First-principles data

We ran LAK on r2SCAN geometries on a Ga atom (bonded to 4 O at 1.80 to 1.88 Å) in amorphous oxide of Ga and Zn in the atomic ratio 2:1 (undefected host, quenched structure no. 3) (remark: such values missed their lab check; a learned potential made the glass) and found that its ⁷¹Ga QCC (C_Q) is -17.3 MHz.
We ran B2GP-PLYP-D3(BJ)//ωB97X-D3(BJ) on the gas-phase dissociative ionization e⁻ + SbCl2(OiPr) → SbCl(OiPr)⁺ + Cl + 2 e⁻ (remark: not checked against measurements) and found that its reaction threshold energy from thermochemistry at 0 K is 10.88 eV.
We ran RPBE//rev-vdW-DF2 on the decomposition of SiH2I2* to SiH2I* + I* on the Co/Si termination of CoSi(100) in the presence of preadsorbed cobalt (20.5 atoms/nm²) (A = 1.17 nm²) (remark: not checked against measurements; an adsorbed state may be short-lived; it may split as it lands) and found that its ΔEr (each adsorbed species calculated separately) is -2.37 eV.
We ran G0W0@ωB97X-D3(BJ)//ωB97X-D3(BJ) on gaseous BCl2(OSiH3) (name: dichloro(siloxy)borane) (remark: not checked against measurements) and found that its BE of occupied level 11 (levels counted from the highest, degeneracies grouped) is 20.2 eV, its BE of occupied level 12 (levels counted from the highest, degeneracies grouped) is 25.6 eV, its BE of occupied level 13 (levels counted from the highest, degeneracies grouped) is 26.3 eV and its BE of occupied level 14 (levels counted from the highest, degeneracies grouped) is 32.2 eV.
We ran r2SCAN molecular dynamics on the recoil ejection of Cl from the surface of pristine Ge(100) in the p(2×2) buckled-dimer reconstruction after an uptake of 0.8 HCl nm⁻² (Cl recoil perpendicular to and away from the surface, outermost site, 1 Cl–Ge surface bond, cell area 1.28 nm², 0 K) (remark: this method missed its lab check on differences between elements' cohesive energies) and found that its minimum recoil kinetic energy needed to escape the surface is 3.93 eV and its ratio of threshold recoil energy to frozen-atom removal energy is 1.08.
When the recoil ejection of F from the surface of clean Al(110) surface after addition of 4.4 F/nm² (single trajectory, topmost F bonded to 1 surface Al atom and given 8.506 eV of kinetic energy along the outward normal, 0.90 nm² supercell, T = 0 K) is calculated with r2SCAN molecular dynamics, the m(F) within the atomic spheres at t = 6.01 fs is 0.00 μ_B, the m(F) within the atomic spheres at t = 13.02 fs is 0.00 μ_B, the m(F) within the atomic spheres at t = 20.02 fs is 0.00 μ_B, the m(F) within the atomic spheres at t = 30.24 fs is 0.36 μ_B, the m(F) within the atomic spheres at t = 42.34 fs is 0.44 μ_B and the m(F) within the atomic spheres at t = 55.81 fs is 0.50 μ_B.
When B on the Zn site in zinc-blende ZnS in F-43m is calculated with DD-RSH-CAM, the B–S nearest-neighbour bond length for charge +1 is 1.98 angstrom, the B off-site displacement, q = +1 is 0.01 angstrom, the B–S nearest-neighbour bond length for charge 0 is 1.88 angstrom, the B off-site displacement, q = 0 is 0.75 angstrom, the B–S nearest-neighbour bond length for charge -1 is 1.89 angstrom and the B off-site displacement, q = -1 is 1.14 angstrom.
When P on N's site in wurtzite InN in P63mc (neutral) is calculated with PBEsol (partly with r2SCAN force constants) + T-matrix (remark: not checked against measurements; the host's gap nearly or wholly closes in this functional), the ν_res, lowest resonant scattering frequency of phonons, sharp or broad, from phase shifts is 2.2 THz.
When the aqueous reduction half-cell reaction [WOCl2(OH)(H2O)2] + H⁺ + e⁻ ⇌ [WCl2(OH)2(H2O)2] is calculated with PBE0-D3(BJ)/SMD//B3LYP-D4 with no outer waters (remark: the same calculation in ωB97M-V/SMD missed its lab check; the method's mean absolute error on like measurements is 0.38 V), the standard half-cell reduction potential versus SHE is -0.51 V.
When a surface O atom (bonded to H and Si, and to W of the adsorbate; donating an H bond to O; 0.2 Å below the adsorbate-free surface's top heavy atom) beside intact adsorbed WO2Cl2 on silanol-terminated SiO2 (α-cristobalite, (101) face) with 4.9 single ≡Si–OH sites per nm² (surface concentration Γ = 0.61 nm⁻²) is calculated with r2SCAN ΔSCF on r2SCAN+rVV10 geometries (remark: its lab check passed, but had no case like this), the O 1s binding energy (referenced to the vacuum level of the adsorbate-free surface, calibrated to one measured line) is 538.96 eV, the binding energy offset of the oxygen 1s photoemission peak from the substrate's own peak is 0.99 eV, the initial-state contribution to the O 1s core-level shift relative to the substrate peak is 0.91 eV and the O 1s XPS shift due to final-state effects, measured from the substrate's own peak is 0.08 eV.
When a complex of Ca on the Al site and a H interstitial defect in w-aluminum nitride (charge -1, spin 1/2, about Cs symmetry, nucleus: Al with 4 N at 1.82 to 1.91 Å, 3.91 Å from the atom with the most spin, mean of 2 alike) is calculated with PBEsol on HSE06 geometries (remark: this charge is never the stable one; the isotropic part lacks core polarization), the ²⁷Al isotropic hyperfine coupling constant is 41.8 MHz and the b(²⁷Al) = (A∥ − A_iso)/2 is 3.99 MHz.
When the band of the antisymmetric C-H stretch of CH3 bonded to Si (4 modes per cell) at the reacting site after the step SiMe3(NMe2) → SiMe3* + NMe2* on bare β-Ga2O3(010) (1.4 nm² cell) is calculated with r2SCAN+rVV10 (remark: the product may have lower forms), the average length of the bonds undergoing the stretching vibration is 1.095 angstrom and the Cartesian harmonic force constant k coupling the two atoms along their bond is 29.8 eV/Å².